First-principles data

An inhibitor layer of imidazole (bound by imidazole → imidazole*) on amorphous Al<sub>2</sub>O<sub>3</sub> surface bearing 7.2 OH groups per nm² (1.11 nm² surface unit cell, packing density 0.9 molecules/nm²) was studied in transition-state theory on ωB97M-V//r²SCAN+rVV10 (remark: r2SCAN+rVV10 missed its lab check on layers' densities and losses; one patch of a glass that a learned potential made; the slab has a lower form), where its log10 of the rate constant of molecular desorption in s⁻¹ (150 °C) equals -0.1, its log10 of the rate constant of molecular desorption in s⁻¹ (250 °C) equals 3.2, its log10 of the rate constant of molecular desorption in s⁻¹ (350 °C) equals 5.5 and its log10 of the rate constant of molecular desorption in s⁻¹ (450 °C) equals 7.1. Tricarbonyl(1,3-cyclohexadiene)ruthenium adsorbed on a full inhibitor layer of butylphosphonic acid (bound by BuPO3H2 + OH* → PC4H10O3* + H2O; 3.4 per nm²) on amorphous SiO<sub>2</sub> surface bearing 4.1 OH groups per nm² (supercell area of 1.45 nm²) was studied in transition-state theory on rev-vdW-DF2//r²SCAN+rVV10 (remark: not checked against measurements; one patch of a glass that a learned potential made; the slab has a lower form; with estimated vibrations), where its log10 of the rate constant of molecular desorption in s⁻¹ (150 °C) equals 12.6.